Simulation summary

When an O atom (bonded to 2 In, 1 Ga and 1 Zn at 1.95 to 2.24 Å) in underdense amorphous InGaZnO₄ of density 4.75 g/cm³ (undefected host, quenched structure no. 4) is calculated with LAK on r2SCAN geometries (remark: such values missed their lab check; a learned potential made the glass), the electric quadrupole coupling constant C_Q of the O-17 nucleus is 4.10 MHz.
When a Zn atom (neighbours O at 1.92, 1.98 and 2.00 Å; H at 1.68 Å; nearest metal In at 2.79 Å; 1.68 Å from the defect) at interstitial H (charge -1; as H on metal; nearest metals Zn at 1.7 Å, In at 1.9 Å, Zn at 2.5 Å, Ga at 3.0 Å and In at 3.1 Å) in a-InGaZnO (In:Ga:Zn = 3:1:1) is calculated with HSE06 ΔSCF on r2SCAN geometries (remark: not checked against measurements; a learned potential made the glass; usually not the lowest form at this charge; without the cell's charged background, about 0.2 eV higher per unit of positive charge), the Zn 2p BE shift vs. mean Zn BE of the defect-free film is 0.17 eV.
We ran RPBE on the bcc tungsten (001) junction containing 8.3 chlorine atoms per square nanometre at the interface (stacking from bottom to top, close-packed rows parallel) (remark: the same calculation in r2SCAN missed its lab check; an idealized interface; the parted faces rebuild) and found that its work of separation at the weakest cut is 0.72 J/m^2.
We ran r2SCAN+rVV10 on the reaction 1/2 Br2(g) → Br(surface) on Al(110) surface carrying 6.7 adsorbed bromine atoms per nm², with no termination before adsorption (0.90 nm² supercell) (remark: this method missed its lab check) and found that its average reaction energy from zero to this coverage is -2.15 eV and its ΔE_r averaged over the coverage interval starting at 4.4 nm⁻² and ending at this coverage is -2.10 eV.
When the complexation reaction [VF₅(H₂O)]²⁻ + F⁻ = [VF₆]³⁻ + H₂O in water is calculated with ωB97M-V/SMD//B3LYP-D4 with no outer waters (remark: this method missed its lab check; the method's mean absolute error on like measurements is 8.1 log units), the log10 of the complex formation constant at 25 °C is 6.2 and the standard Gibbs energy of reaction (Δ_rG°) at 25 °C is -35.2 kJ/mol.
We ran r2SCAN+rVV10 on rescaled r2SCAN geometries on the V_N–Cl complex in TiN (titanium nitride) in #225 (remark: not checked against measurements; the small cell strains the interstitial, raising its energy) and found that its base-10 logarithm of the number of vacancies per host atom needed to bind half of the chlorine atoms at 100 °C is -95.7, its base-10 logarithm of the number of vacancies per host atom needed to bind half of the chlorine atoms at 400 °C is -52.7 and its base-10 logarithm of the number of vacancies per host atom needed to bind half of the chlorine atoms at 800 °C is -32.7.
We ran RPBE on regular Ga-O bonding site near the all-amorphous interface of HfO₂ on InGaZn₄O₇ (2.1 Å into the amorphous InGaZn4O7 from interface 1, total charge 0, reaction: Ga-O + H2 → Ga-H + H-O) (remark: one path at one site in one model; the products have a lower arrangement; not checked against measurements) and found that its E_a,rev is 0.16 eV and its ΔE = E_final − E_initial is 0.05 eV.
We ran DFT (r2SCAN) on Ta on Si's site in β-Si3N4 in P63/m (in its lowest form at each charge) (remark: the supercell may bias an open shell's anisotropy; not checked against measurements) and found that its lowest eigenvalue of the elastic dipole tensor in charge state 0 (positive for lattice expansion) is 9.0 eV, its second-largest principal component of the elastic dipole tensor for charge state 0 (positive if the defect expands the lattice) is 18.7 eV and its P_1 in the 0 charge state (elastic dipole principal values ordered P_1 ≥ P_2 ≥ P_3, positive for dilatation of the crystal) is 23.1 eV.
We ran r2SCAN+rVV10 on Al(NMe2)3 adsorbed on fluorinated monoclinic HfO2(-111), with 18.3 F per nm² (molecularly adsorbed at 0.76 per nm²) (remark: the surface is metastable, as it has a lower form; a bond of the surface opens) and found that its shortest bond from adsorbate N to surface Hf is 2.25 Å, its shortest bond from adsorbate Al to surface F is 1.85 Å, its largest Δd(Al-N) on adsorption is 0.232 Å, its largest Δd(C-N) on adsorption is 0.058 Å and its largest Δd(C-H) on adsorption is -0.015 Å.
When CO adsorbed on Ru(0001) precovered with 13.8 O per nm² (1.02 nm² cell) is calculated with rev-vdW-DF2, the shortest C–Ru bond length between adsorbate and surface is 2.12 Å and the d(C–O) in the adsorbate is 1.18 Å.
When a free-standing 0.58 nm diameter [100] nanowire of RuAl in Pm-3m (6 atoms per repeat, as Al3Ru3, 300 K, current along the wire) is calculated with DFT (r2SCAN) (remark: not checked against measurements; magnetic here, unlike the bulk, perhaps spuriously), the ballistic Landauer conductance at μ − E_F = -0.2 eV is 4.69 G₀, the ballistic Landauer conductance at μ − E_F = -0.1 eV is 4.96 G₀, the ballistic Landauer conductance at μ − E_F = +0.1 eV is 4.98 G₀ and the ballistic Landauer conductance at μ − E_F = +0.2 eV is 5.71 G₀.
We ran optB88-vdW on rev-vdW-DF2 geometries on an ordered monolayer of the sulfonic acid C10H5F17O3S (R-SO3H → RSO3* + ½ H2, R = 1H,1H,2H,2H-perfluorodecyl) on pristine (111) facet of Cu (2.6 molecules per square nanometre, with 1 in the computational cell) (remark: this kind of calculation missed its lab check; such changes were mostly too negative; noisy by about 0.05 eV) and found that its work function shift ΔΦ on coating is -0.24 eV.
We ran rev-vdW-DF2 on a 5-atom Ru cluster on bare α-MoO3(010) (unreacted with the surface) (remark: the same calculation in r2SCAN+rVV10 missed its lab check; may include a change of the surface itself; an atom lies within the surface) and found that its energy of the heaped or upright form less the flat-lying form is 0.47 eV.
When the reaction B2H6 → B2H5* + H* (opening one of the surface's Si-Si bonds) on Si(110), with one H on each top Si atom (1.25 nm² cell, gas at 10 Pa) is calculated with transition-state theory on HSE06-D3(BJ)//r2SCAN+rVV10 (remark: r2SCAN+rVV10 missed its lab check on sticking probabilities; with estimated vibrations), the log10[k(250 °C)/s⁻¹] for the adsorbed precursor state reacting is -13.8.
When dissociation of adsorbed CH₂CH into adsorbed CH₂C and an adsorbed H atom on Si-terminated PtSi(011) (axes b < a < c) is calculated with r2SCAN+rVV10//rev-vdW-DF2 (remark: not checked against measurements; the surface itself rearranges), the reaction energy for separately adsorbed reactants and products is 0.73 eV.
We ran hybrid DFT (HSE06) on Pt1 Sb2 Zr6 in #189 (after r2SCAN structural relaxation) and found that its product of bulk resistivity and electron mean free path for current along a, with constant mean free path is 76.7 ×10⁻¹⁶ Ω m², its c-axis ρ₀λ figure of merit in the constant-mean-free-path approximation is 7.39 ×10⁻¹⁶ Ω m² and its ratio λ/⟨σ⟩ of mean free path to direction-averaged conductivity (constant λ) is 18.6 ×10⁻¹⁶ Ω m².
When the reaction O-H* + HfI4 → O-HfI3* + HI at a full inhibitor layer of acetic acid (bound by AcOH + OH* → C2H3O2* + H2O; 3.4 per nm²), less one molecule per cell, on amorphous SiO₂ surface with an OH density of 4.1 nm⁻² (1.45 nm² supercell, gas pressure 10 Pa) is calculated with transition-state theory on optB88-vdW//r2SCAN+rVV10 (remark: not checked against measurements; an unconfirmed saddle; one patch of a glass that a learned potential made; the slab has a lower form; with estimated vibrations), the E_a(from adsorbed state, 250 °C) in the Arrhenius rate law is 0.46 eV, the log10[k(250 °C)/s⁻¹] for the adsorbed precursor state reacting is 8.7, the log10 of the rate constant of the reverse reaction in s⁻¹ at 250 °C is 8.9 and the decadic logarithm of the reaction probability per incident molecule at 250 °C is 0.0.
We ran DFT (PBEsol) on Al,Gd-codoped polar orthorhombic (Pca2_1) ZrO₂ with Al on 3.12% and Gd on 3.12% of the cation sites and compensating vacancies on 1.56% of the O sites (zero stress, one Zr₃₀AlGdO₆₃ SQS supercell, coherent switching path through the t-phase) (remark: not checked against measurements) and found that its energy barrier to polarisation reversal, ΔE_b is 21.2 meV per formula unit, its energy offset of the reversed-polarization state from the starting state, without dopant migration is 8.6 meV per formula unit and its P_s along c (ΔP/2) is 45.1 μC cm⁻².
When the reaction Mo(MeCp)(CO)2(NO) → Mo(MeCp)(CO)(NO)* + CO (Mo(MeCp)(CO)2(NO) = dicarbonyl(methylcyclopentadienyl)(nitrosyl)molybdenum) at a full inhibitor layer of (dimethylamino)trimethylsilane (bound by SiMe3(NMe2) + H* → SiC3H9* + C2H7N; 2.7 per nm²) on amorphous Al₂O₃ surface with an OH density of 7.2 nm⁻² (1.11 nm² supercell, gas pressure 10 Pa) is calculated with transition-state theory on HSE06-D3(BJ)//r2SCAN+rVV10 (remark: not checked against measurements; an unconfirmed saddle; one patch of a glass that a learned potential made; the slab has a lower form; with estimated vibrations), the common logarithm of the net per-site reaction rate in s⁻¹ at 150 °C, competition from other reactions ignored is -26.5, the common logarithm of the net per-site reaction rate in s⁻¹ at 250 °C, competition from other reactions ignored is -21.9 and the common logarithm of the net per-site reaction rate in s⁻¹ at 350 °C, competition from other reactions ignored is -18.8.
When an O atom (neighbours Ga at 1.84 Å (which has 4 O), Ga at 1.88 Å (4 O), Ga at 2.04 Å (4 O); 2.99 Å from the defect) at an O vacancy holding one H (charge 0; as H on metal; the missing O was bonded to 3 Ga; nearest metals Ga at 1.8 Å, Ga at 1.9 Å, Ga at 2.1 Å, Ga at 3.1 Å and Ga at 3.3 Å) in a-Ga₂O₃ is calculated with DFT (r2SCAN) (remark: a learned potential made the glass; this form is never the stable one in HSE06), the s-projected atomic spin population (PAW sphere) is 0.015 electrons and the atomic p spin population (PAW sphere) is 0.070 electrons.
When the reaction Ta((CH3)3CNH)(NH3)* → Ta((CH3)3CN)(NH3)* + H* on N-terminated ε-TaN(10-11) is calculated with r2SCAN+rVV10//rev-vdW-DF2 (remark: the same calculation in rev-vdW-DF2 missed its lab check; the barrier may be too low, as DFT didn't follow the whole path), the E_TS − E_IS, with the adsorbed reactant as initial state is 0.82 eV.
We ran DD-PBE0 on r2SCAN geometries on interstitial Pb in amorphous Al₂O₃ (for q = 0, averaged over cells with only the lowest-energy site of each counted) (remark: not checked against measurements; a learned potential made the glass; charge or spin leaves the guest in some cells) and found that its incorporation energy relative to an isolated Pb atom is 0.67 eV.
We ran ωB97M-V//ωB97X-D3(BJ) on the gas-phase dissociative ionization e⁻ + SiH2I → SiH2⁺ + I + 2 e⁻ (remark: not checked against measurements) and found that its reaction threshold energy from thermochemistry at 0 K is 11.14 eV.
We ran DFT (r2SCAN) on a Zn atom (neighbours O at 1.90, 1.96 and 1.99 Å; nearest metal Zn at 2.79 Å; 1.69 Å from the defect) at an O vacancy (charge +1; the missing O was bonded to 1 In and 3 Zn; nearest metals Zn at 1.7 Å, In at 1.8 Å, Zn at 2.2 Å, Zn at 2.7 Å and In at 3.2 Å) in In-Zn-O in the amorphous phase (In:Zn at. ratio 1:2) (remark: not checked against measurements; a learned potential made the glass; it may ionize in a larger cell; the isotropic part lacks core polarization; this form is never the stable one in HSE06) and found that its ⁶⁷Zn isotropic hf coupling is 194 MHz, its smallest-magnitude ⁶⁷Zn A-tensor principal component is 184 MHz, its ⁶⁷Zn hyperfine coupling A_yy (intermediate-magnitude principal value) is 188 MHz and its largest-magnitude ⁶⁷Zn A-tensor principal component is 209 MHz.
We ran one-shot HSE06 on r2SCAN+rVV10 orbitals and geometries on a freestanding (110)-oriented monoclinic ZrO₂ (P21/c) thin film with a thickness of 8 cation layers (2-by-1 cell, both faces clean) (remark: not checked against measurements) and found that its specific surface energy (mean of both faces) is 1.4 J/m^2 and its energy above the bulk monoclinic (P21/c) polymorph is 412.4 meV per cation.
We ran HISS on V_O + 2 H near the a-SiO₂/a-InGaZnO₄ interface (2.2 Å from interface 1 on the amorphous InGaZnO₄ side) (remark: one site in one model; shallow levels aren't counted; the passivant doesn't stay bonded at the defect; includes a wider rearrangement of the stack) and found that its thermodynamically stable charge state for all Fermi levels in the gap of amorphous InGaZnO₄ is 4 e.
When w-GaN:B with B at 16.7% of cation sites ((0001) film, +1% biaxial strain, one Ga₄₀B₈N₄₈ SQS, lowest-barrier unconstrained switching path found, 48 f.u.) is calculated with r2SCAN+rVV10 (remark: not checked against measurements), the energy barrier to polarisation reversal, ΔE_b is 103.1 meV per formula unit.
We ran harmonic transition-state theory on r2SCAN+rVV10//rev-vdW-DF2 on the reaction CHOH* → HCO* + H* on Mo(321) (remark: the same calculation in rev-vdW-DF2 missed its lab check on barriers) and found that its log₁₀ of the forward rate constant k_f (s⁻¹) at 200 °C is 9.6, its log₁₀ of the forward rate constant k_f (s⁻¹) at 300 °C is 10.3, its log₁₀ of the forward rate constant k_f (s⁻¹) at 400 °C is 10.7 and its log10 of the reverse rate constant in s⁻¹ at 300 °C, per site at unit coverages is -5.8.
We ran rev-vdW-DF2 on an ordered monolayer of the carboxylic acid C19H38O2 (R-COOH → RCOO* + ½ H2, R = octadecyl) on pristine (111) facet of Ir (4.49 molecules per square nanometre, with 2 in the computational cell) and found that its gauche defect count of the molecular tails is 0 per cell, its avg. no. of bonds to substrate is 2 per molecule and its average adsorbate–substrate bond length d(O–Ir) is 2.11 Å.
We ran r2SCAN with half a core hole on an O atom (neighbours Ga at 1.81 Å (which has 4 O), Zn at 1.86 Å (4 O), Zn at 2.03 Å (5 O)) in a-InGaZnO (In:Ga:Zn = 1:1:4) (sample 1, generated by quenching, no defect introduced, smeared by 1 eV, energy axis anchored to the peak position measured for ZnO) (remark: not checked against measurements; a learned potential made the glass) and found that its O K-edge absorption cross section at the 1st of 4 peaks is 1.22 Mb, its O K-edge absorption cross section at the 2nd of 4 peaks is 0.97 Mb, its σ_peak (O K-edge XAS, peak 3 of 4) is 0.53 Mb and its σ_abs at the 4th of 4 O K-edge maxima is 0.52 Mb.
We ran DD-r2SCAN on Hf on C's site in C in Fd-3m (net spin 0 μB at charge 0 and 1 μB at charge -1) (remark: the carrier changes its orbital on the way; from an extrapolated curve; such barriers missed their lab check, and real ones can be far lower) and found that its ΔE_b for electron capture, q = 0 (classical, from potential energy curves along the configuration coordinate) is 0.04 eV.
When an ordered monolayer of the thiol C8H18S (R-SH → RS* + ½ H2, R = octyl) on pristine (0001) facet of Co (4.76 molecules per square nanometre, with 1 in the computational cell) is calculated with optB88-vdW on rev-vdW-DF2 geometries (remark: not checked against measurements), the monolayer formation energy per molecule from the uncoated substrate and the vapor (negative values favorable) is -2.52 eV.